compound, space group, system, method, substitution energy [eV]
CdC2O4, P21/c, "B substituting for C, 1 in 8", MACE-MPA-0 (machine-learned potential), -1.1